Simulation summary

When Ca3Ga4Ni4 [I-43m] (r2SCAN lattice parameters and atomic positions) is calculated with HSE06 + Boltzmann transport with a constant mean free path (remark: the same calculation in r2SCAN missed its lab check), the apparent carrier density from the size of the mean Hall coefficient at 295 K is 1.79 ×10²² cm⁻³ and the Hall mobility at 295 K per nm of mean free path is 1.52 cm²/(V s).